Computed values

Task: estimate the r2SCAN result for Zn3Al2Se6 (space group R3).
Answer: electron density of states mass 0.18 m_e, effective density of conduction states at 300 K 1.9e+18 per cm³, distance to the next conduction band 0.78 eV, hole mass 1.1 m_e, hole density of states mass 3.0 m_e and effective density of valence states at 300 K 1.3e+20 per cm³